Calculated properties

Compound, Symmetry, Case, Functional, Remark, Result
gaseous Cr(CO)5(PF3), -, name: pentacarbonyl(trifluorophosphine)chromium, binary-encounter-Bethe (BEB) theory on G0W0 levels//ωB97X-D3(BJ), not checked against measurements, total ionization cross section at an incident electron energy of 70 eV 23.5 Å²; total ionization cross section at an incident electron energy of 100 eV 24.5 Å²; total ionization cross section at an incident electron energy of 200 eV 21.5 Å²; total ionization cross section at an incident electron energy of 500 eV 13.7 Å²; total ionization cross section at an incident electron energy of 1000 eV 8.63 Å²
zinc oxide (ZnO), -, "substitutional Ru impurity at the Zn site, in the growth that favours it most, with chemical potentials relative to the elements of 0 eV for Ru and -1.49 eV for Zn", r2SCAN with HSE06 band edges, not checked against measurements, E_form at the VBM (q = +2) -1.10 eV; E_form at the VBM (q = +1) 0.74 eV; defect formation energy with EF halfway between the VBM and CBM 1.45 eV
amorphous HfSiO4 network, -, "reaction Hf-O + H2S → Hf-SH + H-O of one molecule with one Hf-O bond, at one 1.97 Å bond picked for a low product, with the attacked Hf bonded to 6 O, and the leaving O to 2 Hf at an angle of 107° to the bond", r2SCAN+rVV10, "barely checked against measurements; a learned potential made the glass; other bonds change too; probably about 0.2 eV too low, to judge by coupled cluster on molecules; the search is unsure in glasses with a metal; the attacked bond doesn't fully break", saddle-point energy (isolated molecule + pristine glass taken as zero) -0.16 eV
protolytic elimination of HBr from TaBr2I3 + HI to form TaBrI4 in the gas phase, -, -, transition-state theory with Eckart tunneling on PBE0-D3(BJ)//ωB97X-D3(BJ), the same calculation in ωB97M-V missed its lab check on rates, log10(k∞/cm³ molecule⁻¹ s⁻¹) at 100 °C -15.8; log10(k∞/cm³ molecule⁻¹ s⁻¹) at 200 °C -15.4; log10(k∞/cm³ molecule⁻¹ s⁻¹) at 300 °C -15.0; log10(k∞/cm³ molecule⁻¹ s⁻¹) at 400 °C -14.7
GaN(0001) with 0.75 ML Cl (three per four top-layer Ga atoms), -, "one impact of a neutral 50 eV Ar atom, incident along the normal, aimed at a point 0.1 Å from the highest atom, which is Cl, on a line that passes 0.13 Å from Cl 2.1 Å above the top and 0.40 Å from Ga at the top, slab at 0 K, depths below the host's highest atom, negative above it", r2SCAN molecular dynamics, "one trajectory, not a mean", potential energy gain after 453.4 fs 20.08 eV
"H-covered Si(001)-2×1, strained by +1.5% in its plane", -, "reaction Si3H8(g) + H* → SiH3* + Si2H6(g) (exchange with a surface group; the molecule's Si atom gives one of its own H atoms to the leaving group, and takes the surface's) at a surface Si atom, 2.44 nm² cell", transition-state theory on rev-vdW-DF2//r2SCAN+rVV10, not checked against measurements, log10 of the rate constant in s⁻¹ from the adsorbed state at 800 °C 4.9; log10 of the rate constant in s⁻¹ from the adsorbed state at 1000 °C 6.3
dititanium nitride (Ti2N), #136, "vacancy-mediated migration of Ir, on Ti's site, paired with a vacancy of Ti", RPBE on r2SCAN geometries, the same calculation in r2SCAN missed its lab check, activation energy for diffusion with a frozen-in vacancy concentration 1.63 eV
bare InP(110), -, "C atom (in C2H5; bonded to 2 H and C, and to In of the surface) of the adsorbed product of the step ZnEt2 → ZnEt* + Et*, coverage 0.68 per nm²", r2SCAN on r2SCAN+rVV10 geometries, the product may have lower forms, "ground-state partial charge on C from Bader analysis -0.30 e; Q_Bader of C (final state, incl. core-hole charge) -1.15 e; Bader electron gain ΔN of the adsorbate in response to core ionization (overestimates the transferred charge) 0.44"